DFT results

With PBEsol, we obtain for a P_Ge center (site 1 of 2) in Si₄CGe₃ (P-4m2) (on 1 of 12 sublattice sites) a density of states within about 0.4 eV of the Fermi energy of 0.155 states/eV per atom.
Calculations on a neutral Hᵢ center in ordered Sr₄As₀.₅P₂.₅ (I-4) (28-atom simulation cell) with MGGAC yield a density of states within about 0.4 eV of the Fermi energy of 0.745 states/eV per atom.
With r2SCAN+SOC, we obtain for V substituting for Ta (site 1 of 2) in Ta2W2MoSi10 (Fmm2) (1 in 6) a density of states within about 0.4 eV of the Fermi energy of 0.215 states/eV per atom.
Calculations on a Cd_Zn center in ZnNiPd₂ (P4/mmm) (on 1 of 8 sublattice sites) with PBEsol yield a density of states within about 0.4 eV of the Fermi energy of 1.020 states/eV per atom, a degree of spin polarisation around EF of -22.34 %, a total magnetic moment per cell of 2.393 Bohr magnetons and a maximum local spin moment of 0.282 Bohr magnetons.
With PBEsol, we obtain for Sc₆Se₂S₃ (C2/m) a density of states within about 0.4 eV of the Fermi energy of 0.508 states/eV per atom.
With PBEsol, we obtain for ordered Mg₀.₅Zn₂.₅Pd (C2/m) (remark: doubtful) a density of states within about 0.4 eV of the Fermi energy of 0.284 states/eV per atom.
Calculations on a C_O center (next to 1 Rh) in Rh₂CaBa₃O₉ (P-3m1) (on 1 of 18 sublattice sites) with r2SCAN yield a density of states within about 0.4 eV of the Fermi energy of 0.270 states/eV per atom, a degree of spin polarisation around EF of -79.41 %, a total magnetic moment per cell of 6 Bohr magnetons and a maximum local spin moment of 1.030 Bohr magnetons.
With PBEsol, we obtain for a Cl_Br center (5-fold site) in FeNa₂Br₄ (Cmmm) (dopant: Cl, 6.25%) a density of states within about 0.4 eV of the Fermi energy of 0.467 states/eV per atom, a degree of spin polarisation around EF of -99.98 %, a total magnetic moment per cell of 16 Bohr magnetons and a maximum local spin moment of 3.514 Bohr magnetons.
Calculations on Ti₆BSb₂ (P-62m) with MS1 yield a density of states within about 0.4 eV of the Fermi energy of 0.588 states/eV per atom.
Calculations on a neutral La vacancy (site 1 of 4) in La9ScSn2 (P4/mmm) (24-atom cell) with PBEsol yield a density of states within about 0.4 eV of the Fermi energy of 1.280 states/eV per atom.
With HSE06, we obtain for Ag substituting for Ni in Ni3In (P63/mmc) (16.7% Ag) (remark: doubtful: the cells may be in different spin or electronic states, so their differences needn't come from the stated change) a density of states within about 0.4 eV of the Fermi energy of 0.301 states/eV per atom, a degree of spin polarisation around EF of -11.08 %, a total magnetic moment per cell of 3.734 Bohr magnetons and a maximum local spin moment of 0.897 Bohr magnetons.
Calculations on an Ir_W center in tungsten diarsenide (C2/m) (on 1 of 12 sublattice sites) with PBEsol yield a density of states within about 0.4 eV of the Fermi energy of 0.382 states/eV per atom.
Calculations on Ni₅Pd₂Pt (Pmm2) with r2SCAN yield a density of states within about 0.4 eV of the Fermi energy of 1.130 states/eV per atom, a degree of spin polarisation around EF of -72.17 % and a maximum local spin moment of 0.931 Bohr magnetons.
Calculations on a neutral Rh_Hf center in In₃Rh₂Hf₃ (P31m) (48-atom simulation cell) with r2SCAN-L yield a density of states within about 0.4 eV of the Fermi energy of 0.470 states/eV per atom.
With HSE06, we obtain for GaGd₃O (Pm-3m) a density of states within about 0.4 eV of the Fermi energy of 0.444 states/eV per atom, a degree of spin polarisation around EF of 35.59 % and a maximum local spin moment of 7.060 Bohr magnetons.
Calculations on a F_O center in rhombohedral double perovskite IrLaBa₂O₆ (on 1 of 18 sublattice sites) with optB88-vdW yield a density of states within about 0.4 eV of the Fermi energy of 0.440 states/eV per atom, a degree of spin polarisation around EF of -40.40 %, a total magnetic moment per cell of 4.772 Bohr magnetons and a maximum local spin moment of 0.986 Bohr magnetons.
With r2SCAN+SOC, we obtain for a neutral Yᵢ center in ZnPd₄Y₂Si₃ (P-4m2) (30-atom simulation cell) a density of states within about 0.4 eV of the Fermi energy of 0.416 states/eV per atom.
With r2SCAN+D3(BJ)-ATM, we obtain for Al₃Ga₄ZnCa₂ (P-4m2) a density of states within about 0.4 eV of the Fermi energy of 0.210 states/eV per atom.
Calculations on a Cu_Al center in Al₃Fe₂Si (Fd-3m) (on 1 of 12 sublattice sites) with r2SCAN+rVV10 yield a density of states within about 0.4 eV of the Fermi energy of 0.531 states/eV per atom.
Calculations on Hf2ScRu4In (P2/m) with PBEsol yield a density of states within about 0.4 eV of the Fermi energy of 0.626 states/eV per atom, a Voigt–Reuss–Hill shear modulus of 87.92 GPa, a Young's modulus (Voigt–Reuss–Hill average) of 229.0 GPa, a maximum zone-centre phonon frequency ω_max of the modelled cell of 260.9 cm⁻¹, an excess enthalpy over a mechanical mixture of R-3m Hf₃Ru₄In and R-3m Sc₃Ru₄In of -15.69 meV per atom and a ν_VRH of 0.302.
Calculations on a Ti_Ta center in AlB2-type tantalum diboride (on 1 of 8 sublattice sites) with PBEsol yield a density of states within about 0.4 eV of the Fermi energy of 0.301 states/eV per atom.
With LDA, we obtain for a neutral Ag-on-In antisite in Mg3AgIn (Pm-3m) (30-atom cell) a density of states within about 0.4 eV of the Fermi energy of 0.320 states/eV per atom.
With r2SCAN+SOC, we obtain for a Li_Pd center (site 2 of 2) in D024 Pd₃Ti (on 1 of 36 sublattice sites) a density of states within about 0.4 eV of the Fermi energy of 0.518 states/eV per atom.
With MS0, we obtain for Pt3Al (Pm-3m) a density of states within about 0.4 eV of the Fermi energy of 0.525 states/eV per atom.
With optPBE-vdW, we obtain for V₃CaSb₄ (Fmmm) a density of states within about 0.4 eV of the Fermi energy of 0.817 states/eV per atom.
Calculations on a neutral Ta_Mo center (site 2 of 2) in Mo₂Ta₂S₃Se₅ (P3m1) (36-atom simulation cell) with TASK yield a density of states within about 0.4 eV of the Fermi energy of 0.423 states/eV per atom.
Calculations on a neutral V_Fe center (next to 3 Fe, 8 Ni and 1 Si) in Ni₆Fe₅Si (C2/m) (24-atom simulation cell) with BEEF-vdW yield a density of states within about 0.4 eV of the Fermi energy of 0.818 states/eV per atom, a degree of spin polarisation around EF of -42.44 %, a total magnetic moment per cell of 28.43 Bohr magnetons and a maximum local spin moment of 2.698 Bohr magnetons.
With BEEF-vdW, we obtain for an Au_Zn center (9-fold site) in AlZn₂Ba₂ (C2/m) (on 1 of 12 sublattice sites) a density of states within about 0.4 eV of the Fermi energy of 0.771 states/eV per atom.
Calculations on Ti6Ni7Al16 (Fm-3m) with OFR2 yield a density of states within about 0.4 eV of the Fermi energy of 0.409 states/eV per atom.
With WC, we obtain for a Sn_Mg center in CuAu₃Mg (C2/c) (on 1 of 6 sublattice sites) a density of states within about 0.4 eV of the Fermi energy of 0.281 states/eV per atom.
With LDA, we obtain for Fe₁₁Si₅ (Pm-3m) a density of states within about 0.4 eV of the Fermi energy of 0.867 states/eV per atom, a degree of spin polarisation around EF of 28.59 % and a maximum local spin moment of 2.405 Bohr magnetons.
Calculations on an In_Al center in AlZn₂Ag₄ (Cmmm) (on 1 of 4 sublattice sites) with LDA (remark: doubtful) yield a density of states within about 0.4 eV of the Fermi energy of 0.276 states/eV per atom.